With N12, we obtain for $\mathrm{Si_{Al}}$ in Fe$_{7}$Al (I4/mmm) (site fraction 1/4) an electronic density of states near the Fermi level (within about 0.4 eV) of 1.029 states/eV per atom, a spin polarization near the Fermi level of 10.33 %, a total spin moment m$_{s}$ of the cell of 55.14 Bohr magnetons and a largest on-site spin moment of 2.215 Bohr magnetons.
With TM, we obtain for $\mathrm{Se_{P}}$ (site 3 of 6) in In$_{3}$Ga$_{4}$P$_{6}$As (Imm2) (site fraction 1/12) (remark: doubtful: it includes the strain energy of another functional's geometry) a ΔE$_{sub}$ of 0.57 eV.
Calculations on vanadium(IV) sulfide (VS$_{2}$) (P4$_{2}$/mnm) with optB86b-vdW+SOC yield a theoretical E$_{g}$ of 0.00 eV.
With PBEsol, we obtain for the (001) surface of Ti4MoN4 (I4/m) (8.4 Å film) a work function Φ of 3.20 eV.
Calculations on $\mathrm{B_{C}}$ (next to 2 Hf and 4 Zr) in HfZr$_{6}$C$_{2}$N$_{5}$ (Imm2) (site fraction 1/4) with SevenNet-l3i5 (machine-learned potential) yield a ΔE$_{sub}$ of 0.69 eV.
Calculations on $\mathrm{F_{O}}$ (next to 1 Hf and 2 Ti) in HfTi$_{2}$GeO$_{8}$ (Immm) (site fraction 1/32) with PBEsol (remark: doubtful: the moment doesn't fit the electron count, so bands are partly filled on this k-mesh) yield a total spin moment m$_{s}$ of the cell of 0.766 Bohr magnetons and a largest on-site spin moment of 0.137 Bohr magnetons.
With r²SCAN, we obtain for AgCuO$_{2}$(010) surface (P2$_{1}$/c) (film 4.9 angstroms in thickness) a mean nearest-neighbour distance of 1.883 Å, a slab thickness between the outermost nuclei of 3.586 Å and a shortest interatomic distance of 1.778 Å.
Calculations on LaPdGa (P31m) with r2SCAN+SOC yield an electronic density of states near the Fermi level (within about 0.4 eV) of 0.585 states/eV per atom.
Calculations on ScGa$_{2}$AlN$_{4}$ (Cmmm) with RS-DDH yield a theoretical largest eigenvalue gap in the neighborhood of the Fermi level of 1.537 eV and a theoretical HOMO-LUMO gap of 1.537 eV.
Calculations on Hf$_{4}$AlP (I422) with r2SCAN+SOC yield an electronic density of states near the Fermi level (within about 0.2 eV) of 0.356 states/eV per atom.
Calculations on MnFeCo$_{2}$ (P4/mmm) with r2SCAN+rVV10 yield an electronic density of states near the Fermi level (within about 0.4 eV) of 0.499 states/eV per atom, a spin polarization near the Fermi level of 22.57 % and a largest on-site spin moment of 3.166 Bohr magnetons.
Calculations on $\mathrm{Te_{W}}$ (site 1 of 2) in tristrontium tungstate (Sr$_{3}$WO$_{6}$) (R-3) (site fraction 1/4) with HSE06 yield a theoretical largest eigenvalue gap in the neighborhood of the Fermi level of 4.764 eV and a theoretical HOMO-LUMO gap of 4.764 eV.